DFT results

When a (100) slab of bismuth indate (BiInO3) (Pnma, no. 62) (6.1 Å film) is calculated with GGA-PBEsol, the ionization potential is 5.74 eV.
When Y2ScAlGa4N8 (C2/m, no. 12) is calculated with GGA-PBEsol, the average distance d_avg from Sc to the 6 nearest atoms is 2.248 Å and the average distance d_avg from Al to the 6 nearest atoms is 2.113 Å.
When MnFe2Co2 (C2/m) is calculated with GGA-PBEsol, the atomic volume is 11.0 Å^3/atom.
We ran r²SCAN on a neutral vacancy on the Sb sublattice (site 3 of 7) in Ga4Al3Sb7 (R3m, no. 160) (42-atom cell, from the pure elements) and found that its ΔE_f is 3.82 eV.